Computed values

germanium, defect pair of substitutional P and an interstitial H atom, energetically preferred configuration in each charge state by HSE06 → lowest eigenvalue of the elastic dipole tensor in charge state 0 (positive for lattice expansion) -0.8 eV, P2 (q = 0), elastic dipole tensor eigenvalue with P1 ≤ P2 ≤ P3 (positive for expansion) -0.8 eV, maximum eigenvalue of the elastic dipole tensor Pij for q = 0 (positive = expansive) 4.3 eV
hydroxylated (-111) surface of monoclinic ZrO2, with 4.5 bridging OH groups per nm², reaction O-H* + HfCl4 → O-HfCl3* + HCl at a full inhibitor layer of trimethoxy(propyl)silane (bound by Si(nPr)(OMe)3 + H* → SiC5H13O2* + CH4O; 2.3 per nm²), surface cell area 1.33 nm², p = 10 Pa by transition-state theory on r2SCAN+rVV10 (remark: not checked against measurements; other bonds change too; with estimated vibrations) → log10 of the site-normalised net rate (s⁻¹) at 150 °C, parallel reactions not considered -8.9, log10 of the site-normalised net rate (s⁻¹) at 250 °C, parallel reactions not considered -7.4, log10 of the site-normalised net rate (s⁻¹) at 350 °C, parallel reactions not considered -6.4